Al2Ca5N8Si2 [Pbcn] / r2SCAN / mean Bader charge (Ca) 1.48 e / mean Bader charge (Al) 2.47 e / mean Bader charge (Si) 3.11 e / mean Bader charge (N) -2.32 e
GaIrY [Pnma] / r2SCAN / mean Bader charge (Y) 1.71 e / mean Bader charge (Ir) -1.84 e / mean Bader charge (Ga) 0.13 e
Br2Cl5Pb2Rb3 [I4/mmm] / r²SCAN+rVV10 / mean Bader charge (Rb) 0.89 e / mean Bader charge (Pb) 1.28 e / mean Bader charge (Br) -0.76 e / mean Bader charge (Cl) -0.75 e
Sn5PSe4 [I4/mmm] / r²SCAN+rVV10 / mean Bader charge (Sn) 0.90 e / mean Bader charge (P) -0.96 e / mean Bader charge (Se) -0.89 e
Mn2N4Sr3 [Pnna] / r2SCAN / mean Bader charge (Sr) 1.42 e / mean Bader charge (Mn) 1.18 e / mean Bader charge (N) -1.65 e
PdRh2Zn3 [Cmmm] / r2SCAN / mean Bader charge (Rh) -0.50 e / mean Bader charge (Pd) -0.42 e / mean Bader charge (Zn) 0.47 e
C12H10Cl3NO3S [P2_1/m] / r²SCAN+rVV10 / mean Bader charge (C) 0.04 e / mean Bader charge (H) 0.23 e / mean Bader charge (O) -1.42 e / mean Bader charge (N) -1.23 e / mean Bader charge (S) 3.41 e / mean Bader charge (Cl) -0.24 e
K2SrNb6Cl18 [R-3] / r2SCAN / mean Bader charge (K) 0.90 e / mean Bader charge (Sr) 1.66 e / mean Bader charge (Nb) 1.39 e / mean Bader charge (Cl) -0.66 e
NbO6ScSn [P4_2nm] / r2SCAN / mean Bader charge (Sc) 2.15 e / mean Bader charge (Sn) 2.62 e / mean Bader charge (Nb) 2.93 e / mean Bader charge (O) -1.28 e
B4MoRh2 [Immm] / r2SCAN / mean Bader charge (Mo) 1.15 e / mean Bader charge (Rh) -0.07 e / mean Bader charge (B) -0.25 e
BRh2SrZn2 [P4/mmm] / r2SCAN / mean Bader charge (Sr) 1.37 e / mean Bader charge (Rh) -0.56 e / mean Bader charge (Zn) -0.04 e / mean Bader charge (B) -0.17 e
Tl2Te3 [C2/c] / r²SCAN+rVV10 / mean Bader charge (Tl) 0.45 e / mean Bader charge (Te) -0.30 e
Al7Ba2Zn [P-4m2] / r2SCAN / mean Bader charge (Ba) 1.14 e / mean Bader charge (Zn) -0.66 e / mean Bader charge (Al) -0.23 e
TlScIn2F6 [R-3] / r2SCAN / mean Bader charge (Tl) 0.80 e / mean Bader charge (Sc) 2.23 e / mean Bader charge (In) 0.93 e / mean Bader charge (F) -0.82 e
O6PtRh2Zn [Cmmm] / r2SCAN / mean Bader charge (Zn) 1.36 e / mean Bader charge (Pt) 1.21 e / mean Bader charge (Rh) 1.56 e / mean Bader charge (O) -0.95 e
F9RbV3 [P6/mmm] / r²SCAN+U / mean Bader charge (Rb) 0.94 e / mean Bader charge (V) 2.00 e / mean Bader charge (F) -0.77 e
Cu5PtZn4 [C2/m] / r2SCAN / mean Bader charge (Pt) -0.94 e / mean Bader charge (Cu) -0.04 e / mean Bader charge (Zn) 0.28 e
KNa2AgCl4 [Cmcm] / r²SCAN+rVV10 / mean Bader charge (K) 0.86 e / mean Bader charge (Na) 0.89 e / mean Bader charge (Ag) 0.51 e / mean Bader charge (Cl) -0.79 e
C3W2Yb2 [C2/m] / r2SCAN / mean Bader charge (Yb) 1.52 e / mean Bader charge (W) 1.09 e / mean Bader charge (C) -1.74 e
MnAu4 [Immm] / r2SCAN / mean Bader charge (Mn) 1.07 e / mean Bader charge (Au) -0.27 e
CoF6KRb2 [C2/m] / r²SCAN+U / mean Bader charge (Rb) 0.92 e / mean Bader charge (K) 0.88 e / mean Bader charge (Co) 1.99 e / mean Bader charge (F) -0.78 e
Li2MnO8Sn3 [R-3m] / r²SCAN+U / mean Bader charge (Li) 0.91 e / mean Bader charge (Mn) 1.52 e / mean Bader charge (Sn) 2.50 e / mean Bader charge (O) -1.36 e
CoS [P63/m] / r2SCAN / mean Bader charge (Co) 0.70 e / mean Bader charge (S) -0.70 e
C4H4Br2O4 [P2_1/c] / r²SCAN+rVV10 / mean Bader charge (C) 0.87 e / mean Bader charge (H) 0.40 e / mean Bader charge (O) -1.23 e / mean Bader charge (Br) -0.08 e
Ba2GaN [Pnma] / r²SCAN+rVV10 / mean Bader charge (Ba) 1.17 e / mean Bader charge (Ga) -0.64 e / mean Bader charge (N) -1.70 e
MgPd4Ga3 [R-3m] / r2SCAN / mean Bader charge (Mg) 1.62 e / mean Bader charge (Pd) -0.76 e / mean Bader charge (Ga) 0.48 e
Ca2NO3P [Pnma] / r2SCAN / mean Bader charge (Ca) 1.61 e / mean Bader charge (P) 3.75 e / mean Bader charge (O) -1.60 e / mean Bader charge (N) -2.17 e
ScTiZr [P-3m1] / r2SCAN / mean Bader charge (Sc) 0.66 e / mean Bader charge (Zr) -0.42 e / mean Bader charge (Ti) 0.09 e
Ca2Cu4InSn3 [P-4m2] / r2SCAN / mean Bader charge (Ca) 1.42 e / mean Bader charge (Cu) -0.46 e / mean Bader charge (In) 0.01 e / mean Bader charge (Sn) -0.34 e
Au3Ga2Sr [C2/m] / r2SCAN / mean Bader charge (Sr) 1.45 e / mean Bader charge (Au) -0.76 e / mean Bader charge (Ga) 0.41 e
Mg2Ag6Sn [C2/m] / r2SCAN / mean Bader charge (Mg) 1.58 e / mean Bader charge (Ag) -0.46 e / mean Bader charge (Sn) -0.40 e
Br4InRb3 [I4/mmm] / r²SCAN+rVV10 / mean Bader charge (Rb) 0.83 e / mean Bader charge (In) 0.71 e / mean Bader charge (Br) -0.80 e